First-principles data

With PBEsol, we obtain for V7Fe6 (space group R-3m) a magnetic moment of 0.33 Bohr magnetons per atom. With LDA, we obtain for La2WO6 (space group Ccce) a calculated min. direct gap of 3.069 eV. With MACE-MPA-0 (machine-learned potential), we obtain for ZnMgSiO4 (space group Imma, orthorhombic) (uniaxially strained by -1.2% along [010]) an average volume per atom of 9.9 A^3/atom. With GW (G0W0 from PBE), we obtain for alpha-CsCl a calculated bandgap of 7.83 eV. When CsCl (Pm-3m) is measured, the band gap is 8.3 eV (CsCl type, mostly low-temperature values). With PBE+D3(BJ), we obtain for Pt3TeSe5 (space group P3m1, trigonal) (biaxial ε∥ = +1.5%, (0001) plane) (remark: doubtful: the average over energy may be far from the value at the Fermi level itself, and can even change the other way) a density of electronic states g(E) within roughly 0.2 eV on either side of the Fermi level of 0.290 states/eV per atom. With AM05, we obtain for NiSi3P4 (space group I-42m) (+1.5% biaxial strain in the (110) plane, other dimensions held) a calculated min. direct gap of 0.403 eV. Calculations on half-Heusler PtHfGe with LDA yield a min. optical phonon freq. at Γ (imag. as negative) of 178.6 1/cm. Calculations on WN2 (space group Fd-3m) with PBE (remark: doubtful) yield a relative permittivity εr (electronic contribution, averaged over directions) of 12.08 and a polarization-averaged long-wavelength refractive index of 3.476. Calculations on W2SSe3 (space group Pmn21) (-1.5% biaxial strain in the (001) plane) with PBE0@PBE yield a calculated min. direct gap of 2.189 eV. Calculations on K (space group Fm-3m, cubic) with PBEsol yield an E − E_bcc of -2.39 meV atom⁻¹. Calculations on W3NbS8 (space group Pmm2, orthorhombic) with PBE+D3(BJ) yield a density of electronic states g(E) within roughly 0.4 eV on either side of the Fermi level of 0.229 states/eV per atom. Calculations on AlB2-type NbB2 (uniaxially strained by +2% along [0001], zero transverse strain) with SevenNet-l3i5 (machine-learned potential) yield a min. optical phonon freq. at Γ (imag. as negative) of 304.0 1/cm. Calculations on GaCe3 (space group Pm-3m, cubic) with PBEsol yield an average volume per atom of 23.3 A^3/atom. Calculations on Lu2Si2O7 (space group C2/m, monoclinic) with SevenNet-l3i5 (machine-learned potential) yield an enthalpy of formation of -3.28 eV atom⁻¹. Calculations on Ti3ScC4 (space group Cmmm, orthorhombic) (biaxial ε∥ = +3%, (010) plane) with PBE yield an average volume per atom of 11.3 A^3/atom. Calculations on B2 MoW (space group Pm-3m, cubic) with PBE yield an average volume per atom of 15.9 A^3/atom. With PET-MAD-S 1.6 (machine-learned potential), we obtain for MgAl2SiO6 (space group P-6m2) (at 3 GPa) an average volume per atom of 9.4 A^3/atom. With PBE, we obtain for SnHfCa2O6 (space group Amm2, orthorhombic) an enthalpy of formation of -2.66 eV atom⁻¹. With r2SCAN+D3(BJ), we obtain for Sb4S3Te3 (space group C2/m, monoclinic) a lattice parameter a of 20.66 Å, a b-axis lattice constant of 4.085 Å, a unit cell dimension c of 6.939 Å, a ρ of 5.495 g/cm3, an average distance from each atom to its closest neighbor of 2.755 Å and a lattice angle β of the conventional cell of 94.25 deg. Calculations on TaPb2LaO6 (space group R-3, rhombohedral) (ordering with R-3 symmetry, 64% of pairs unlike) with PBE yield a ρ of 8.512 g/cm3, an average distance from each atom to its closest neighbor of 2.149 Å, a lattice parameter a of 6.230 Å and a unit cell dimension c of 28.91 Å. Calculations on CoMn (space group Pm-3m, cubic) (biaxial ε∥ = +3%, (111) plane) with PET-OMat-S (machine-learned potential) yield a strain energy per atom of 22.23 meV atom⁻¹ and a half-trace of the in-plane stress tensor (compression negative) of 10.06 GPa. With SevenNet-0+D3(BJ) (machine-learned potential), we obtain for TiZrO4 (space group Cmmm, orthorhombic) (biaxial ε∥ = -2.4%, (100) plane) an average volume per atom of 11.4 A^3/atom. With PBEsol, we obtain for Cs2CdZnO3 (space group Pc) (+2% biaxial strain in the (100) plane) an average volume per atom of 18.8 A^3/atom. Calculations on InCuO (space group P-42m) with r2SCAN (remark: doubtful: it includes the strain energy of another functional's geometry) yield an enthalpy of formation of -0.45 eV atom⁻¹.